Simulation summary

gas-phase ion-pair formation e⁻ + BCl3(py) → BCl3⁻ + pyridine⁺ + e⁻, py: pyridine / r²SCAN-D4//ωB97X-D3(BJ) (remark: not checked against measurements) / thermodynamic energy threshold E_thr at 0 K 9.26 eV
HfF4(100) slab, ligand transfer F* + Ga(NMe2)3 → NMe2* + GaF(NMe2)2, which hands NMe2 to a top Hf atom (originally bonded to 6 F), 1.52 nm² surface cell / transition-state theory on HSE06-D3(BJ)//r²SCAN+rVV10 (remark: r2SCAN+rVV10 missed its lab check on barriers; a higher saddle may lie on the way; a lower path may exist; the products lie above the transition state) / log10 of the first-order rate constant in s⁻¹ for reaction of the adsorbed reactant at 150 °C 1.9 / log10 of the first-order rate constant in s⁻¹ for reaction of the adsorbed reactant at 250 °C 3.9 / log10 of the first-order rate constant in s⁻¹ for reaction of the adsorbed reactant at 350 °C 5.2
gaseous GaH3(PMe3), name: trihydrido(trimethylphosphine)gallium / ωB97M-V//ωB97X-D3(BJ) (remark: not checked against measurements) / VIE 9.48 eV / adiabatic ionization energy (cation is a weakly bound complex of fragments) 7.54 eV
polar orthorhombic (Pca21) HfO2 with Y on 12.5% of the cation sites, Ge on 6.25% of the cation sites and compensating vacancies on 3.12% of the O sites, stress-free, one quasi-random Hf26Y4Ge2O62 cell, uniform polarization reversal with the polar and spacer layers swapping roles / r²SCAN+rVV10 / average volume per cation in the transition-state structure 33.91 Å^3 / calculated bandgap energy (at the transition state) 4.25 eV
gaseous Ta(SH)2, name: bis(sulfanyl)tantalum / ωB97M-V//ωB97X-D3(BJ) (remark: not checked against measurements; a ground state's spin is unsure) / VIE 7.58 eV / vertical first electron affinity 1.13 eV / electron affinity (adiabatic) 1.30 eV / anion vertical electron detachment energy (VEDE) 1.68 eV
gas-phase reaction ZrCp2(NMe2)2 → ZrCp2H(NMe2) + MeN=CH2 / ωB97M(2)//PBE0-D3(BJ) (remark: not checked against measurements) / enthalpy change of the reaction at 298 K 152.6 kJ mol⁻¹
rutile TiO2 with 2 Al for Ti and 1 O vacancy in 16 formula units, lowest arrangement found, (101) film at +2% biaxial strain, space group P1, the ideal rutile cell's axes, single domain at 0 K and fixed strain / LDA (remark: the same calculation in r2SCAN+rVV10 missed its lab check; the rutile cell can't hold a distortion that may lower it; for one orientation of the dopants; the cell is polar, so this may be a frozen ferroelectric's response; undoped rutile TiO2 comes out much too soft) / directionally averaged static relative permittivity εr 135 / total (electronic + ionic) out-of-plane dielectric constant 176 / static dielectric constant along a 92.2 / static relative permittivity along the b axis 99.3 / total (ionic + electronic) dielectric constant in the c direction 213
isolated neutral C–Si atom pair, spin treatment: unrestricted, state: lowest found / scalar-relativistic r²SCAN / net number of unpaired spins at a separation of 0.3 Å 0.00 / net number of unpaired spins at a separation of 0.35 Å 0.00 / net number of unpaired spins at a separation of 0.4 Å 0.00 / net number of unpaired spins at a separation of 0.45 Å 0.00 / net number of unpaired spins at a separation of 0.5 Å 0.00 / net number of unpaired spins at a separation of 0.6 Å 0.00